Calculated properties

Pb2ZrTiO6 (R3m), antimony at the titanium position
functional: DD-RSH-CAM
PL peak position for radiative hole capture by the 0 charge state: 2.39 eV

Ga2AlN3 (Imm2), nitrogen self-interstitial
functional: r2SCAN with HSE06 band edges
PL peak position for radiative hole capture by the 0 charge state: 0.84 eV
emission FWHM at room temperature for hole capture in charge state 0: 0.83 eV

C6H7BrO3 (P212121), Cl on O's site, site 4a at 0.18 0.53 0.74
functional: r2SCAN+rVV10 with HSE06 band edges
luminescence peak if a centre of charge 0 captures an electron radiatively: 0.92 eV
FWHM at room temperature of the luminescence from electron capture by a centre of charge 0: 0.91 eV